Computed values

According to transition-state theory on optB88-vdW//r2SCAN+rVV10, the reaction SiH2I2 → SiH2I* + I* at a full inhibitor layer of aniline (bound by aniline → C6H6N* + ½ H2; 5.4 per nm²), less one molecule per cell, on bare Cu(111) (1.48 nm² cell, gas at 10 Pa) (remark: not checked against measurements; from a constrained structure, not a true saddle; the top may be a constrained point on the way into the layer; with estimated vibrations) has a log10 of the surface reaction rate constant relative to the adsorbed state, k in s⁻¹, T = 400 °C of 7.7. According to transition-state theory on rev-vdW-DF2//r2SCAN+rVV10, the reaction [C8H20NSi]* + HfCl4 → Cl* + [C8H20NSi]HfCl3* at a full inhibitor layer of (tert-butyl)(dimethylamino)dimethylsilane (bound by SiMe2(tBu)(NMe2) → SiC8H20N* + ½ H2; 2.0 per nm²) on W(110) (clean surface) (10 Pa gas pressure, 1.48 nm² cell) (remark: not checked against measurements; an unconfirmed saddle; with estimated vibrations) has a log10 of the surface reaction rate constant relative to the adsorbed state, k in s⁻¹, T = 250 °C of -0.3. At the transition-state theory on rev-vdW-DF2//r2SCAN+rVV10 level, the reaction O-[C3H9Si]* + GaCl3 → O-GaCl2* + [C3H9Si]Cl at a full inhibitor layer of (dimethylamino)trimethylsilane (bound by SiMe3(NMe2) + H* → SiC3H9* + C2H7N; 2.8 per nm²), less one molecule per cell, on non-crystalline SiO₂ with 4.1 surface OH groups per square nanometer (10 Pa gas pressure, 1.45 nm² cell) (remark: not checked against measurements; one patch of a glass that a learned potential made; the slab has a lower form; with estimated vibrations) shows a log10 of the surface reaction rate constant relative to the adsorbed state, k in s⁻¹, T = 250 °C of -2.5. At the transition-state theory on ωB97M-V//r2SCAN+rVV10 level, the reaction Hf(NMe2)4 → HfC8H24N4(H)* (in which the surface's O-H bond parts, with what it took from the surface in brackets; Hf(NMe2)4 = tetrakis(dimethylamido)hafnium) at a full inhibitor layer of HCOOH (bound by HCOOH + OH* → CHO2* + H2O; 6.7 per nm²), less one molecule per cell, on non-crystalline HfO₂ with 6.7 surface OH groups per square nanometer (10 Pa gas pressure, 1.19 nm² cell) (remark: not checked against measurements; an unconfirmed saddle; one patch of a glass that a learned potential made; with estimated vibrations) shows a log10 of the surface reaction rate constant relative to the adsorbed state, k in s⁻¹, T = 250 °C of 3.8.